r²SCAN gives the Tm 3d core level of Sr2TmNbO6 (No. 44) (reference: thulium, in space group 194) a BE shift of -1.69 eV, an initial-state CLS of -4.38 eV and a screening correction to the initial-state core-level shift of 2.70 eV.
r²SCAN and r²SCAN+rVV10 gives Se (No. 20) (remark: signs depend on the cell's orientation) an electronic part of the linear electro-optic coefficient r63 of -3.26 pm/V, an electronic part of the linear electro-optic coefficient r41 of -2.57 pm/V and an electronic part of the linear electro-optic coefficient r52 of -2.17 pm/V.
r²SCAN predicts that FeZr2S4 (No. 8) (at 300 K) has a force from third-order IFCs as % of that from second-order IFCs at classical thermal displacements of 18, a percentage contribution of four-phonon processes to the scattering of heat-carrying phonons of 4 and a percent of lattice heat conduction due to interband phonon tunneling of 1.
r²SCAN predicts that Cd2GeSiP4 (I-4) has an electron polaron coupling constant α of 0.195, a polaronic binding energy of a conduction electron of 7.7 meV, an electron polaron effective mass of 0.28 m₀, an α_h of 0.216, a polaron binding energy E_p (holes) of 8.5 meV and a polaron mass for holes of 0.32 m₀.
r²SCAN gives La4NS3Cl3 (P63mc) a maximum squared thickness-shear coupling factor of 0.9 %, a maximum e_31,f of 0.28 C/m2 and a largest energy harvesting figure of merit e_31,f²/ε of 0.56 GPa.
r²SCAN+U predicts that In2CrSbO8 (No. 65) (remark: without LO-TO splitting) has a highest-frequency Γ mode without LO–TO splitting of 775 cm⁻¹.
r²SCAN + SOC predicts that ordered SrTe0.8S0.2 (No. 139) has a number density of carriers of each sign without doping at 900 K of 6.7e+14 per cm³.
r²SCAN predicts that BaPbGeO4 (P212121) (remark: signs depend on the cell's orientation) has a piezoelectric constant e14 of 0.08 C/m2, a piezoelectric constant e25 of 0.00 C/m2 and a piezoelectric constant e36 of 0.17 C/m2.
r²SCAN gives Ba6PtTi5O18 (No. 156) a mean vibrational wavenumber of the Ba sublattice of 107 cm⁻¹, a mean vibrational wavenumber of the Pt sublattice of 194 cm⁻¹, a mean vibrational wavenumber of the Ti sublattice of 307 cm⁻¹ and a mean vibrational wavenumber of the O sublattice of 397 cm⁻¹.
HSE06 + SOC predicts that ottemannite Sn2S3 (No. 62) has an intrinsic σ/τ at 600 K of 8.9e-05 ×10¹⁸ per Ω m s and an intrinsic σ/τ at 900 K of 0.0079 ×10¹⁸ per Ω m s.
HSE predicts that the P 2p3/2 core level of KPO2NH (No. 148) has a core-level-to-VBM binding energy difference of 129.92 eV.
r²SCAN gives La3CoGaS7 (No. 173) an averaged La self-IFC of 112 N/m, an averaged Co self-IFC of 69 N/m, an averaged Ga self-IFC of 192 N/m and an averaged S self-IFC of 108 N/m.
r²SCAN+U and HSE06 predicts that ZnNiMnO4 (No. 91) has a maximum e_33 over all directions of 0.00 C/m2, a longitudinal piezoelectric d constant maximised over direction of 0.0 pC/N, a largest shear piezoelectric strain coefficient of 0.1 pC/N, a magnitude of the hydrostatic piezoelectric strain constant of 0.0 pC/N, a max. longitudinal piezo voltage constant g of 0.0 mV m/N and a maximum k_t² of 0.0 %.
HSE06 + SOC predicts that p-type carriers in ordered Mg0.25Zn0.75O (No. 31) has a Seebeck coefficient at room temperature and a carrier concentration of 1e+18 cm⁻³ of 688 μV K⁻¹, a Seebeck coefficient at room temperature and a carrier concentration of 1e+19 cm⁻³ of 490 μV K⁻¹, a Seebeck coefficient at room temperature and a carrier concentration of 1e+20 cm⁻³ of 296 μV K⁻¹ and a Seebeck coefficient at room temperature and a carrier concentration of 1e+21 cm⁻³ of 127 μV K⁻¹.
r²SCAN gives LaPt (No. 63) a mean vibrational wavenumber of the La sublattice of 96 cm⁻¹ and a mean vibrational wavenumber of the Pt sublattice of 70 cm⁻¹.
HSE gives conduction-band electrons in β-GeSe2 (No. 14) a Seebeck coefficient at room temperature and a carrier concentration of 1e+18 cm⁻³ of -518 μV K⁻¹, a Seebeck coefficient at room temperature and a carrier concentration of 1e+19 cm⁻³ of -324 μV K⁻¹, a Seebeck coefficient at room temperature and a carrier concentration of 1e+20 cm⁻³ of -152 μV K⁻¹ and a Seebeck coefficient at room temperature and a carrier concentration of 1e+21 cm⁻³ of -22 μV K⁻¹.
HSE06 + SOC predicts that NiP2Se6 (No. 5) has a 300 K undoped thermopower along the axis of third-highest σ of -764 μV K⁻¹, a 600 K undoped thermopower along the axis of third-highest σ of -502 μV K⁻¹ and a 900 K undoped thermopower along the axis of third-highest σ of -366 μV K⁻¹.
r²SCAN gives Na2YbGeO4 (No. 121) (at 300 K) an intragrain lattice thermal conductivity along a for a grain size of 100 nm of 4.8 W/m·K, a grain-interior phonon thermal conductivity parallel to b at 100 nm grain size of 4.8 W/m·K and a phonon thermal conductivity in the c direction inside one 100 nm grain of 2.6 W/m·K.
r²SCAN+rVV10 predicts that CaSn(H2PO2)6 (R-3) (remark: without LO-TO splitting) has a highest-frequency Γ mode without LO–TO splitting of 2491 cm⁻¹.
HSE06 + SOC gives ordered Mg0.2Hg0.8Se (No. 119) a number density of carriers of each sign without doping at room temperature of 4.3e+15 per cm³, a number density of carriers of each sign without doping at 600 K of 3.3e+17 per cm³ and a number density of carriers of each sign without doping at 900 K of 1.9e+18 per cm³.
r²SCAN gives Na3Y3(BO3)4 (P63mc) an electron polaron coupling constant α of 3.66, a polaronic binding energy of a conduction electron of 232 meV, an electron polaron effective mass of 1.8 m₀, an α_h of 6.09 and an average LO phonon energy of 60 meV.
r²SCAN gives Ca2Pt3O8 (No. 166) (at 600 K) a median group velocity of heat-carrying phonons along the direction of lowest thermal conductivity of 2.0 km s⁻¹ and a κ-weighted median phonon lifetime for transport along the least conductive direction of 26 ps.
HSE06 + SOC gives conduction-band electrons in MgPSeS2 (No. 12) a Seebeck coefficient at 900 K and a carrier concentration of 1e+18 cm⁻³ of -689 μV K⁻¹, a Seebeck coefficient at 900 K and a carrier concentration of 1e+19 cm⁻³ of -491 μV K⁻¹, a Seebeck coefficient at 900 K and a carrier concentration of 1e+20 cm⁻³ of -296 μV K⁻¹ and a Seebeck coefficient at 900 K and a carrier concentration of 1e+21 cm⁻³ of -124 μV K⁻¹.
HSE06 + SOC gives p-type carriers in ZnGaAlTe4 (No. 82) a Seebeck coefficient at room temperature and a carrier concentration of 1e+18 cm⁻³ of 480 μV K⁻¹, a Seebeck coefficient at room temperature and a carrier concentration of 1e+19 cm⁻³ of 285 μV K⁻¹, a Seebeck coefficient at room temperature and a carrier concentration of 1e+20 cm⁻³ of 115 μV K⁻¹ and a Seebeck coefficient at room temperature and a carrier concentration of 1e+21 cm⁻³ of 35 μV K⁻¹.